DFT results

Rb2NaPuOF5 in I4mm
functional: r²SCAN+U
Bader volume averaged over Rb sites: 26.2 Å3
Bader volume averaged over Na sites: 7.8 Å3
Bader volume averaged over Pu sites: 16.5 Å3
Bader volume averaged over O sites: 18.3 Å3
Bader volume averaged over F sites: 16.7 Å3

LiCuMnCl4 (lithium copper manganese chloride) in Imma
functional: r²SCAN+U
Bader volume averaged over Li sites: 3.6 Å3
Bader volume averaged over Cu sites: 15.1 Å3
Bader volume averaged over Mn sites: 11.3 Å3
Bader volume averaged over Cl sites: 27.4 Å3

BaPdSi (barium palladium silicide) in P2_1/c
functional: r2SCAN
Bader volume averaged over Ba sites: 28.1 Å3
Bader volume averaged over Pd sites: 25.3 Å3
Bader volume averaged over Si sites: 24.1 Å3

TiV3Ru4 in Pmmm
functional: r2SCAN
Bader volume averaged over Ti sites: 8.8 Å3
Bader volume averaged over V sites: 9.4 Å3
Bader volume averaged over Ru sites: 18.1 Å3

RbLiIn2I8 in P-3
functional: r²SCAN+rVV10
Bader volume averaged over Rb sites: 35.0 Å3
Bader volume averaged over Li sites: 4.1 Å3
Bader volume averaged over In sites: 21.7 Å3
Bader volume averaged over I sites: 51.0 Å3

ordered SrPt2Sn0.5Ge1.5 in P-4m2
functional: r2SCAN
Bader volume averaged over Sr sites: 17.9 Å3
Bader volume averaged over Pt sites: 24.8 Å3
Bader volume averaged over Sn sites: 19.5 Å3
Bader volume averaged over Ge sites: 16.9 Å3

Sr6SbP2I3 in C2/m
functional: r²SCAN+rVV10
Bader volume averaged over Sr sites: 21.2 Å3
Bader volume averaged over Sb sites: 55.1 Å3
Bader volume averaged over P sites: 44.2 Å3
Bader volume averaged over I sites: 53.3 Å3

MgTa4Se8 in P63/mmc
functional: r2SCAN
Bader volume averaged over Mg sites: 6.0 Å3
Bader volume averaged over Ta sites: 14.4 Å3
Bader volume averaged over Se sites: 27.4 Å3

LiNiPO4 in Cmcm
functional: r²SCAN+U
Bader volume averaged over Li sites: 3.1 Å3
Bader volume averaged over Ni sites: 8.8 Å3
Bader volume averaged over P sites: 2.8 Å3
Bader volume averaged over O sites: 13.1 Å3

Li5BiS4 (lithium bismuth sulfide) in Immm
functional: r2SCAN
Bader volume averaged over Li sites: 3.9 Å3
Bader volume averaged over Bi sites: 21.0 Å3
Bader volume averaged over S sites: 37.7 Å3

HfGeSe4 in Cmc2_1
functional: r²SCAN+rVV10
Bader volume averaged over Hf sites: 13.0 Å3
Bader volume averaged over Ge sites: 17.4 Å3
Bader volume averaged over Se sites: 28.9 Å3

ZrFeB4 (zirconium iron boride) in Pbam
functional: r2SCAN
Bader volume averaged over Zr sites: 11.4 Å3
Bader volume averaged over Fe sites: 9.2 Å3
Bader volume averaged over B sites: 8.1 Å3